DFT results

Within rev-vdW-DF2, the H penetration TS at ScSi(010) (Sc-terminated) (axes c < a < b, the most weakly bound atom of an adsorbed layer of 10.3 H atoms/nm² (6 per cell), with the others left on the surface, between its most stable site on the surface and that up to 2.15 Å deep) is found to have a largest H-induced displacement of a host atom (all H atoms in the cell combined) of 0.40 Å and a total host strain energy E_strain from all H atoms in the cell of 1.32 eV.